{"formula": "zincblende InP", "sg": "#216", "case": "point defect Fe_In, defect conc. 1E20/cm3, q = -1, 4 unpaired e⁻, excl. free-carrier scattering", "xc": "r2SCAN + T-matrix and Boltzmann transport", "remark": "this method missed its lab check on dopants that give free carriers; the defect's scattering is probably a little low; leaves out scattering by the defect's spin or reorientation", "⟨τ_ph-def⁻¹⟩ at 0.5 THz (IFC perturbation only) [ns⁻¹]": 0.016, "⟨τ_ph-def⁻¹⟩ at 1 THz (IFC perturbation only) [ns⁻¹]": 0.35, "⟨τ_ph-def⁻¹⟩ at 1.5 THz (IFC perturbation only) [ns⁻¹]": 2.4, "⟨τ_ph-def⁻¹⟩ at 2 THz (IFC perturbation only) [ns⁻¹]": 14, "⟨τ_ph-def⁻¹⟩ at 3 THz (IFC perturbation only) [ns⁻¹]": 12}